First-principles data

Task: estimate the r²SCAN result for the B_Si defect near the polar-face SiO2/4H-SiC interface (1.5 Å into the amorphous SiO2 from interface 2, the C face, (000-1), of 4H-SiC against SiO2, at a site bonded to 1 C + 3 O) (remark: one site in one model; shallow levels aren't counted).
Answer: stable charge state q at E_F = E_V (4H-SiC) 0.00 e and stable charge state for E_F at the 4H-SiC conduction band minimum -1 e